Simulation summary

compound, case, method, remark, single stable charge state over the full range of EF in the Si gap [e]
an O dangling bond (backed by one Si) with added H near the interface of SiO2 on Si(001) under 1.5% biaxial compression, 5.4 Å into the amorphous SiO2 from interface 1, HISS, one site in one model; shallow levels aren't counted; a lower structure may be missing, 0.00
regular Si-Si bond with added H and F near the interface of Si4O5N2 on Si(001), 1.0 Å from interface 1 on the Si side, TASK, one site in one model; shallow levels aren't counted, 0.00